Calculated properties

With DFT-LDA, we obtain for BiSbTeSe2 (R3m) (remark: doubtful: the gap is so narrow that the bands may be inverted) a directionally averaged hole effective mass (harmonic mean) of 0.129 m0.

Calculations on a thin (11-20)-oriented layer of AlGaPSb (thickness: approx. 8 Å, indexing: ordered cell) with HSE06@PBE yield a calculated band gap of 1.7 eV.

With GGA-PBEsol, we obtain for substitutional Li on the Cd site (site 5 of 5) in Cd5SSe6Zn2 (R3m) (20% Li substitution) (remark: doubtful) a net spin magnetic moment per cell of 0.191 μB and a largest atomic spin magnetic moment of 0.045 μB.

With GGA-PBEsol, we obtain for Ge2Ru2Th (I4/mmm) a lowest zone-center optical phonon frequency (negative if imaginary) of 89.24 cm^-1.

With rev-vdW-DF2, we obtain for a sheet of Sb2Se2Te (R3m) (3 layers) (remark: doubtful) an ionization energy of 5.7 eV.

With GGA-PBE, we obtain for a neutral C vacancy (site 2 of 4) in TaSi3C4 (P3m1) (32-atom cell, from the pure elements) an E_form of 2.1 eV.

With DFT-LDA, we obtain for a neutral vacancy on the N sublattice (site 3 of 6) in Al2InN3 (Cm) (simulation box of 36 atoms) (remark: doubtful) a net spin magnetic moment per cell of 0.342 μB and a largest atomic spin magnetic moment of 0.030 μB.

Calculations on substitutional Bi on the W site (next to 3 S and 3 Se) in SSe3W2 (P3m1) (1 out of 8) with GGA-PBE (remark: doubtful: the moment doesn't fit the electron count, so bands are partly filled on this k-mesh) yield a net spin magnetic moment per cell of 0.532 μB and a largest atomic spin magnetic moment of 0.096 μB.